formula  space group  case  functional  result
Ga2Ge2Te5  #160  biaxially strained by +1.5% in the (0001) plane, cell otherwise fixed  LDA  strain energy 4.617 meV atom⁻¹; mean biaxial stress (tension positive) 1.808 GPa
HfTi3N4  P4/mmm  -0.5% biaxial strain in the (001) plane  GFN1-xTB (tight binding)  strain energy 0.622 meV atom⁻¹; mean biaxial stress (tension positive) -2.394 GPa
O2Ru  #136  biaxially strained by +2% in the (001) plane, cell otherwise fixed  PET-OMAD-S (machine-learned potential)  strain energy 13.19 meV atom⁻¹; mean biaxial stress (tension positive) 9.903 GPa
BaTiO3  Amm2  -1.5% biaxial strain in the (010) plane  PBE  strain energy 5.907 meV atom⁻¹; mean biaxial stress (tension positive) -4.558 GPa
SSe3W2  #12  applied [010]–[100] shear of +1.5%  PET-OMat-S+D3(BJ) (machine-learned potential)  strain energy 0.234 meV atom⁻¹; shear stress τ 0.256 GPa
KO4SrV  #62  -1.5% (100) biaxial strain  PET-OMAD-S (machine-learned potential)  strain energy 2.548 meV atom⁻¹; mean biaxial stress (tension positive) -1.803 GPa
AlCuLa4O8  #12  -2.4% (010) biaxial strain  PBEsol  strain energy 11.23 meV atom⁻¹; mean biaxial stress (tension positive) -5.515 GPa
rock salt ClLi  -  biaxially strained by +2% in the (001) plane, cell otherwise fixed  r2SCAN  strain energy 3.191 meV atom⁻¹; mean biaxial stress (tension positive) 1.444 GPa
InN6Sc2Y3  #156  +0.5% (0001) biaxial strain  PET-MAD-S 1.6 (machine-learned potential)  strain energy 0.777 meV atom⁻¹; mean biaxial stress (tension positive) 1.870 GPa
C2VZr  #123  -1.5% (001) biaxial strain  PET-OMat-S (machine-learned potential)  strain energy 9.094 meV atom⁻¹; mean biaxial stress (tension positive) -9.057 GPa
BaSrHfTiO6  Cm  +2% uniaxial strain along [001]  PET-MAD-S 1.6 (machine-learned potential)  strain energy 4.143 meV atom⁻¹; uniaxial stress (+ tensile, − compressive) 4.999 GPa
hcp Ag  P63/mmc  +3% biaxial strain in the (0001) plane  PET-OMat-S (machine-learned potential)  strain energy 12.11 meV atom⁻¹; mean biaxial stress (tension positive) 3.316 GPa
CaSiSr  #62  -1% (001) biaxial strain  PET-MAD-S 1.6 (machine-learned potential)  strain energy 1.355 meV atom⁻¹; mean biaxial stress (tension positive) -0.728 GPa
Ni6Si6Zr  #191  under uniaxial strain of +1.5% in the [0001] direction  PET-OMat-S (machine-learned potential)  strain energy 2.865 meV atom⁻¹; uniaxial stress (+ tensile, − compressive) 5.080 GPa
AsGaInP  #25  biaxially strained by +1% in the (100) plane, cell otherwise fixed  PBE  strain energy 1.974 meV atom⁻¹; mean biaxial stress (tension positive) 1.313 GPa
Ba4CaO5  #139  -1.6% (100) biaxial strain  rigid-ion Morse (force field)  strain energy 3.592 meV atom⁻¹; mean biaxial stress (tension positive) -1.891 GPa
Hf2P  #189  biaxially strained by +3% in the (0001) plane, cell otherwise fixed  MACE-MPA-0 (machine-learned potential)  strain energy 31.72 meV atom⁻¹; mean biaxial stress (tension positive) 8.740 GPa
AuCuSn2  #51  under uniaxial strain of +1.5% in the [010] direction  SevenNet-0 (machine-learned potential)  strain energy 0.432 meV atom⁻¹; uniaxial stress (+ tensile, − compressive) 0.434 GPa
GeN8Si5  #6  biaxially strained by +3% in the (010) plane, cell otherwise fixed  PBEsol  strain energy 32.97 meV atom⁻¹; mean biaxial stress (tension positive) 15.49 GPa
NbSi4TaTi2  #47  -1.6% (010) biaxial strain  PET-OMAD-S (machine-learned potential)  strain energy 8.826 meV atom⁻¹; mean biaxial stress (tension positive) -6.128 GPa
AsIn2Sb  #115  uniaxial ε_[001] = +3%, ε⊥ = 0  PBE  strain energy 5.502 meV atom⁻¹; uniaxial stress (+ tensile, − compressive) 1.759 GPa
Cs2MnS2  #72  under uniaxial strain of -2% in the [001] direction  PET-OMat-S+D3(BJ) (machine-learned potential)  strain energy 1.825 meV atom⁻¹; uniaxial stress (+ tensile, − compressive) -0.924 GPa
MoO12W3  #75  biaxially strained by -3% in the (001) plane, cell otherwise fixed  PBE  strain energy 12.57 meV atom⁻¹; mean biaxial stress (tension positive) -5.499 GPa
Cd2F6Hg  #164  -3% (0001) biaxial strain  MACE-MPA-0 (machine-learned potential)  strain energy 4.704 meV atom⁻¹; mean biaxial stress (tension positive) -1.640 GPa